## ordered Ti0.25Zr0.75S0.25Se1.75 (P3m1)
HSEsol results
theoretical energy band gap: 0.7 eV

## ordered In0.25Ga0.75P0.75Sb0.25 (R3m), -0.5% isotropic strain within the (0001) plane
HSE06 hybrid DFT results
theoretical smallest valence-to-conduction band gap at the same k-point: 0.399 eV
strain energy Es: 0.595 meV per atom
direction-averaged in-plane stress σip (positive for tension): -0.805 GPa

## CdHg4MgTe6 (P3m1), +1% isotropic strain within the (0001) plane
GGA-PBEsol results
minimum optical phonon frequency ω_min at the Γ point (imaginary modes negative): 14.85 cm⁻¹

## LiPtZn (I4mm)
PET-OMat-S (machine-learned potential) results
ΔHf: -0.5 eV atom⁻¹

## Ta2NiPdAl2 (C2/m)
r2SCAN+rVV10 results
ΔHf: -0.5 eV atom⁻¹

## V2TaMoSi4 (Pmm2)
TPSS results
ΔHf: -0.3 eV atom⁻¹

## InPSi (R3m)
GGA-PBEsol results
directional harmonic mean hole mass ⟨1/mh*⟩⁻¹: 0.206 m_0
Voigt–Reuss–Hill shear modulus: 39.39 GPa
VRH-averaged elastic modulus E: 100.0 GPa
elastic constant C11: 126.3 GPa
elastic constant C12: 46.86 GPa

## BaSr2As2 (P-3m1)
r2SCAN meta-GGA results
remark: doubtful: two programs disagree under PBEsol
CBM effective mass: 0.68 m_0

## SrMg2As2 (P-3m1)
B3LYP results
theoretical energy band gap: 2.5 eV

## ordered Mg0.5Hg0.5BeTe2 (P-42m)
GGA-PBEsol results
remark: doubtful: the cell and its end members may not have kept one structure
enthalpy of mixing ΔH_mix from the P-43m end members Be3HgTe4 and Mg3HgTe4: 15.72 meV per atom

## Hf4InN4 (I4/m)
r2SCAN meta-GGA results
atomic volume: 14 A^3/atom

## Br3CsIn (Imm2), -4.5% isotropic strain within the (001) plane
HSE06 hybrid DFT results
theoretical energy band gap: 3.6 eV

## Be3HgS2Se2 (Fmm2)
HSE06 hybrid DFT results
theoretical energy band gap: 2.9 eV

## Ti3Nb (Amm2)
HSE06 hybrid DFT results
theoretical energy band gap: 0.0 eV
experiment: Ti3Nb (phase not stated): band gap = 0 eV (a metal, no gap)

## InIrMgZr (F-43m), +3% isotropic strain within the (001) plane
r2SCANh results
theoretical energy band gap: 1.2 eV

## C2V3Mo (P-3m1)
r2SCAN meta-GGA results
theoretical energy band gap: 0.0 eV